| Compound | Space group | Functional | Computed E_g^dir [eV] | Computed band gap including spin-orbit coupling [eV] | ρ_calc [g/cm^3] | ΔE vs. competing phases [meV atom⁻¹] |
|---|---|---|---|---|---|---|
| MgHgSn2(SO4)6 | R3 | r2SCANh | 4.51 | 4.43 | 3.70 | -5 |